{"formula": "SiO2/Si(001) stack (structure 3)", "case": "O vacancy (charge 0; 0.4 Å into the Si from the interface; nearest its centre are Si at 1.4 Å, Si at 1.4 Å and O at 2.4 Å) in a stack", "xc": "PBEsol on HSE06 geometries", "remark": "atoms' shifts narrowly missed their lab check; one small model of the interface", "initial-state contribution to the defect-induced Si 2p binding-energy shift ΔE_B, averaged over 2 atoms at a distance of 1.4 Å from the defect center [eV]": -0.04, "defect-induced initial-state O 1s CLS of a single atom at 2.4 Å from the centre of the defect [eV]": 0.07, "defect-induced initial-state O 1s CLS of a single atom at 2.5 Å from the centre of the defect [eV]": 0.07, "defect-induced initial-state Si 2p CLS of a single atom at 3.0 Å from the centre of the defect [eV]": 0.09, "defect-induced initial-state O 1s CLS of a single atom at 3.1 Å from the centre of the defect [eV]": 0.04, "defect-induced initial-state Si 2p CLS of a single atom at 3.1 Å from the centre of the defect [eV]": 0.09}